Calculated properties

r2SCAN gives interstitial H (Hᵢ) in sphalerite zinc selenide (charge +1) a Bader charge of one Zn atom 4.3 Å from the defect center of 0.80 e.
LAK on r²SCAN geometries predicts that an In atom (bonded to 6 O; to 5 O without the defect; 3.91 Å from the defect) at an O vacancy (charge +2; the missing O was bonded to 2 In and 1 Ga; nearest metals Ga at 2.2 Å, In at 2.5 Å, Ga at 2.5 Å, In at 2.9 Å and In at 3.5 Å) in amorphous indium-gallium oxide (1:2 In:Ga) (remark: such values missed their lab check, which had only other elements; a learned potential made the glass) has a ¹¹⁵In NMR quadrupolar coupling parameter C_Q of -108 MHz.
rev-vdW-DF2 predicts that the dissociation of adsorbed Ta(CO)₃ to adsorbed Ta(CO)₂ and CO on N-terminated ε-TaN(101̄1) (remark: this method puts whole depositions too far uphill) has a reaction energy with each species adsorbed separately of -0.09 eV.
PBEsol gives polar o-HfO₂ with 6.25% of the cations replaced by Ba and 3.12% of the O sites left vacant as compensation (clamped to the polar phase's (001) plane at +2% biaxial strain, in its own lowest orientation, one quasi-random Hf30Ba2O62 cell) (remark: not checked against measurements) a min(apc, bpc, cpc) of 4.975 Å, a pseudocubic lattice parameter bpc, with apc ≤ bpc ≤ cpc of 5.117 Å and a largest pseudocubic lattice parameter of 5.379 Å.
rev-vdW-DF2//r²SCAN+rVV10 gives the etch reaction SnF4(s) + 2 NH3(g) → SnF2(NH2)2(g) + 2 HF(g) of bulk SnF4 (space group I4/mmm) (remark: only r2SCAN+rVV10 has a lab check's verdict) an overall reaction energy per atom removed of 2.16 eV.
rev-vdW-DF2 gives a bilayer of GaSe-type GaInS2 (S-Ga-In-S from the bottom) on GaSe in AbbA CbbC stacking (sites lettered from the bottom, anions in capitals, strained to a common lattice) (remark: not checked against measurements; sensitive to the choice of valence shells) a relative energy with respect to AbbA BaaB stacking of -4.30 meV per unit cell and a vertical distance between the nearest atomic planes of adjacent layers of 3.089 Å.
HSE06 predicts that the S-In pair (S_Si–In_Si) in c-silicon (charge 0, spin 1/2, about C3v symmetry, nucleus: Si with 4 Si at 2.36 Å, 4.49 Å from the atom with the most spin, mean of 3 alike) (remark: probably depends on the cell's size; the isotropic part lacks core polarization) has an eigenvalue of A(²⁹Si) closest to zero of -7.62 MHz, a ²⁹Si A-tensor principal component of second-largest magnitude of -7.73 MHz and a ²⁹Si A-tensor eigenvalue of greatest magnitude of -7.79 MHz.
r2SCAN predicts that oxygen interstitial (O_i) in amorphous In-Ga oxide with In:Ga = 3:1 (at a site where it rests at charge 0 as a peroxide ion, with O bonded to In at 2.09 Å, In at 2.23 Å, and O bonded to In at 2.20 Å, In at 2.22 Å, Fermi level at the conduction band minimum, against ½O2) (remark: a learned potential made the glass; not checked against measurements, and a related check on crystals missed; one site in one model) has an E_form, charge state -2 of -0.11 eV.
r²SCAN on HSE06 geometries gives the vacancy-Ge pair (Vac_Al–Ge_Al) in wurtzite aluminum nitride (charge -1, spin 1/2, about Cs symmetry, nucleus: Ge with 4 N at 1.79 to 1.91 Å, part of the defect, 4.9 Å from the atom with the most spin) (remark: the isotropic part lacks core polarization) a ⁷³Ge isotropic HF parameter a of -0.11 MHz and a ⁷³Ge axial hyperfine parameter b (defined by A∥ = a + 2b) of -0.06 MHz.
HISS gives the Fe-Al pair (Fe_Ga–Al_Ga) in wurtzite gallium nitride (net spin 5 μB at charge 0 and 4 μB at charge -1) (remark: such values missed their lab check) an emission linewidth at 0 K for electron capture by the 0 charge state of 0.50 eV and a FWHM at 0 K of the luminescence from hole capture by a centre of charge -1 of 0.51 eV.
HISS predicts that near-interface oxygen vacancy in a-La₂O₃/a-HfO₂ (0.5 Å into the amorphous La2O3 from interface 1, at a site bonded to 1 Hf + 3 La) (remark: one site in one model; a lower structure may be missing; the same calculation in HSE06 missed its lab check) has a defect effective U parameter centered on charge state +1 of 0.39 eV.
LAK on r²SCAN geometries gives an O atom (bonded to 2 In and 1 Ga; 3.48 Å from the defect) at interstitial H (charge -1; as a hydroxyl; nearest metals Zn at 2.3 Å, Zn at 2.4 Å, In at 2.4 Å, Zn at 2.5 Å and Ga at 3.3 Å) in In-Ga-Zn oxide (amorphous, 2:1:2 metal atomic ratio) (remark: such values missed their lab check; a learned potential made the glass; it may ionize in a larger cell; metals trap two of the electrons, and in HSE06 such forms are almost never as stable as charge +1) a ¹⁷O quadrupolar coupling constant C_Q of 4.88 MHz.
PBEsol on HSE06 geometries predicts that interstitial Ir (Irᵢ) in quartz (silica) (space group P3₂21) (charge 0, spin 1/2, about C1 symmetry, nucleus: Si with 4 O at 1.64 to 2.03 Å and 1 Ir at 2.25 Å, 2.25 Å from the atom with the most spin) has an atomic spin population (Voronoi partitioning) of -0.011 electrons.
r2SCAN gives Al on Hf's site in HfZrO4 (space group Pc) (net spin 2 μB at charge +1 and 1 μB at charge 0) (remark: the same atoms are lower as another defect; one charge would lose its carrier to a band; the host itself traps this carrier about as well; this method missed its lab check) a (0/+) donor level above the valence band of -0.17 eV and a (0/+) donor level below the conduction band of 4.64 eV.
HSE06 predicts that the Se-Mg pair (Se_P–Mg_In) in cubic indium phosphide (space group F4̄3m) (in its lowest form at each charge) has a relaxation volume of the defect with charge 0 of 3.7 Å³, a strain derivative of the formation energy in charge state 0 under tensile biaxial strain in the (001) plane of -15 meV/%, a dE_f/dε for uniaxial stress ∥ [110] (ε > 0 in tension, q = 0, min. over orientations) of -9 meV/% and a dE_f/dε for uniaxial stress ∥ [110] (ε > 0 in tension, q = 0, max. over orientations) of -5 meV/%.
r²SCAN+rVV10//rev-vdW-DF2 predicts that the reaction H2* + Cl* → HCl* + H* on Ni/Si-terminated NiSi(111) precovered with 6.9 Cl per nm² (1.16 nm² cell) (remark: not checked against measurements; the layer rearranges into a higher form than its reference, and a lower one may exist) has a reaction energy with each species adsorbed separately of 0.52 eV.
DD-r²SCAN gives Ag on a lattice site (Ag_C) in cubic diamond (carbon) (net spin 2 μB at charge -1 and 1 μB at charge -2) (remark: the spin is unsure) a mass-weighted structural difference ΔQ = (Σ mi ΔR_i²)^½ between charge states -1 and -2 of 0.83 amu^½ Å and a peak atomic displacement for the -1/-2 charge-state pair of 0.06 Å.
optB88-vdW//rev-vdW-DF2 gives MoOCl4 adsorbed on Mo(321) precovered with 16.2 B per nm² (1.11 nm² cell) (remark: the same calculation in rev-vdW-DF2 missed its lab check on clean surfaces; it may split as it lands; the search may have missed a lower arrangement of the layer) an adsorption energy E_ads (negative = bound) of -3.85 eV and a ΔE_ads relative to the clean surface (positive = weaker adsorption) of 2.94 eV.
r2SCAN gives the S-Bi pair (S_Ge–Bi_Ge) in diamond-cubic germanium (at the measured lattice, charge -1, Cs symmetry, local vibrational mode: the highest of 2, an asymmetric Ge-S-Ge stretch) a KE(defect S)/KE(mode) of 0.78, a squared amplitude of the normalised mass-weighted eigenvector on a Ge atom 2.27 Å from the defect S, larger of 2 such values of 0.10, a fraction of the mode's kinetic energy on a Ge atom 2.27 Å from the defect's S atom (smaller fraction of 2 such atoms) of 0.10 and a tilt of the defect S atom's oscillation direction away from ⟨110⟩ of 0 degrees.
B2GP-PLYP-D3(BJ)//ωB97X-D3(BJ) predicts that the gas-phase dissociative electron attachment e⁻ + SbMe2(NiPr2) → SbMe(NiPr2)⁻ + CH3 (remark: not checked against measurements) has a thermodynamic energy threshold E_thr at 0 K of 1.46 eV.
HSE06 predicts that In-site Mo (Mo_In) in bixbyite indium oxide (space group Ia3̄) (charge +2, spin 1/2, on the In site with 6 O at a mean 2.19 Å, about C2 symmetry, nucleus: In with 6 O at 2.10 to 2.30 Å, 3.87 Å from the atom with the most spin, mean of 2 alike) (remark: the isotropic part lacks core polarization) has a smallest-magnitude principal value of the ¹¹⁵In hyperfine tensor of 19.0 MHz, a ¹¹⁵In A-tensor principal component (middle in magnitude) of 19.2 MHz and a principal ¹¹⁵In hyperfine coupling constant of largest magnitude of 21.6 MHz.
HSE06 + one-dimensional multiphonon theory predicts that Cd-site Re (Re_Cd) in zinc-blende cadmium telluride (net spin 0 μB at charge +1 and 1 μB at charge 0, in a metastable form at charge 0) (remark: a lower electronic state was found; other routes probably dominate; such values missed their lab check badly, and real capture can be far faster) has a direct non-radiative multiphonon capture cross-section for electrons at 300 K, defect initially in charge state +1 of 3.7e-16 cm², a direct non-radiative multiphonon capture cross-section for electrons at 150 K, defect initially in charge state +1 of 9.6e-16 cm², a direct non-radiative multiphonon capture cross-section for electrons at 450 K, defect initially in charge state +1 of 2.1e-16 cm², an electron trapping coefficient at 300 K via direct multiphonon emission, trap charge state +1 prior to capture of 1.4e-08 cm³/s and a thermal activation energy of σn near 300 K, electron capture at q = +1 of -0.04 eV.
r²SCAN+rVV10 predicts that a C atom (bonded to H, 2 C and Ru, and to Hf of the surface) of intact adsorbed Ru(EtCp)2 on (001) facet of monoclinic-phase HfO₂, fluorinated to 7.6 bridging F per nm² (coverage 0.95 per nm²) (remark: one of several forms of this termination; the surface is metastable, as it has a lower form) has a C–H bond length of 1.08 Å, a shortest C–C bond of 1.44 Å, a largest bonded C–C distance of 1.45 Å, a C–Ru bond length of 2.18 Å, an interatomic distance of the C-Hf bond (adsorbate to substrate) of 2.83 Å and a height above the topmost non-hydrogen atom of the adsorbate-free surface of 1.4 Å.
rev-vdW-DF2//r²SCAN+rVV10 gives the reaction Bi(CH3)3(g) → Bi(CH3)2* + CH3* (dissociative adsorption) at the two atoms of one dimer (bare As and bare As) on clean GaAs(001)-c(4×4)β (the dimer is the middle one of its block, 1.28 nm² cell) (remark: r2SCAN+rVV10 missed its lab check on barriers) a forward reaction barrier from the adsorbed state of 1.80 eV, an apparent barrier referenced to separated reactants of 1.43 eV, a reverse barrier height Eb,rev of 2.12 eV and an overall energy barrier (largest rise from any state to a later one) of 1.80 eV.